| Formula | Case | Method | Remark | ΔETS (vs. separated reactants) [eV] | ETS − EIS, with the adsorbed state as initial state (IS) [eV] | ΔE_rxn (separated reactants → adsorbed products) [eV] | ΔEr for non-interacting reactants going to non-interacting products [eV] |
|---|---|---|---|---|---|---|---|
| a-SiO2 (4.1 OH/nm²) | reaction O-[C4H12NSi]* + HfCp(NMe2)3 → O-Hf(C5H5)(NMe2)2* + [C4H12NSi]NMe2 (HfCp(NMe2)3 = (cyclopentadienyl)tris(dimethylamido)hafnium) at a full inhibitor layer of bis(dimethylamino)dimethylsilane (bound by SiMe2(NMe2)2 + H* → SiC4H12N* + C2H7N; 2.1 per nm²), less one molecule per cell,, 1.45 nm² supercell | ωB97M-V//r2SCAN+rVV10 | not checked against measurements; one patch of a glass that a learned potential made; the reference layer relaxed to a lower form; the slab has a lower form | 0.96 | 1.94 | -0.45 | -0.60 |